At the the RPA on parting layers (on PBEsol's orbitals, with r2SCAN+D4's spacing and relaxation) level, dehydroxylated pyrophyllite (Al2Si4O11) (space group P-1, triclinic) shows a RPA interlayer binding energy of 8.0 meV/Å^2.

At the the RPA on parting layers (on PBEsol's orbitals, with r2SCAN+rVV10's spacing and relaxation) level, Mo2Re3O2N8H5 (space group Cm, monoclinic) shows a RPA interlayer binding energy of 52.0 meV/Å^2.

According to the RPA on parting layers (on PBEsol's orbitals, with rev-vdW-DF2's spacing and relaxation), Ge3As2Te6 (space group P63mc, hexagonal) has a RPA interlayer binding energy of 17.8 meV/Å^2.

At the the RPA on parting layers (on PBEsol's orbitals, with r2SCAN+D4's spacing and relaxation) level, LiBiCuSbS4 (space group Pmn21, orthorhombic) shows a RPA interlayer binding energy of 55.1 meV/Å^2.

At the the RPA on parting layers (on PBEsol's orbitals, with r2SCAN+rVV10's spacing and relaxation) level, Na4Sn3GeP4 (space group R3m, rhombohedral) shows a RPA interlayer binding energy of 69.2 meV/Å^2.

At the the RPA on parting layers (on PBEsol's orbitals, with r2SCAN+D4's spacing and relaxation) level, Bi2OS2 (space group Cmcm) shows a RPA interlayer binding energy of 32.9 meV/Å^2.